DFT results

[HSE06] CaRuO3, (001) film, about 8 Å thick, with Se for the outermost O (remark: doubtful): workfunction = 4.89 eV
[r2SCAN+SOC] Ti3VC2N2 (P4/mmm), Nb substituting for V, 1 in 4: energy of substitution = -0.24 eV
[r2SCAN] B-Ta2O5, gallium substituting for tantalum (Ga_Ta), with 12.5% gallium: net spin magnetization integrated over the cell = 2 Bohr magnetons, maximum local spin moment = 0.772 Bohr magnetons
[PBEsol] triclinic SrGe2O5 (P-1, no. 2): median optical transition energy E_med = 9.526 eV
[HSE06+D3(BJ)] monoclinic Ti2ZrHf2S10 (C2/m, no. 12), 2D form, 2-layer slab: ionization energy = 6.73 eV
[r2SCAN] La5Mg6Sr, (001)-cut slab, roughly 8 Å in thickness, corresponding to a {110} face of the cubic parent (remark: doubtful): density of electronic states g(E) within roughly 0.2 eV on either side of the Fermi level = 1.271 states/eV per atom
[SevenNet-l3i5 (machine-learned potential)] trigonal Al2SiGeO6 (P31m, no. 157): shear modulus (VRH average) = 67.52 GPa, E_VRH = 171.6 GPa, largest normal-mode wavenumber at the simulation cell's Brillouin-zone center = 786.6 1/cm, alloy formation enthalpy from the P-31m parent compounds AlGeO3 and AlSiO3 = -16.20 meV per atom, νH = 0.271, longitudinal wave speed cL in a polycrystal = 7.780 km s⁻¹
[SevenNet-l3i5 (machine-learned potential)] tetragonal ordered Sc0.625Al0.375N (P4mm, no. 99), neutral nitrogen-site vacancy (V_N) (site 5 of 6), 32-site supercell, all Δμ = 0 relative to the elemental phases: formation energy E_f = 3.70 eV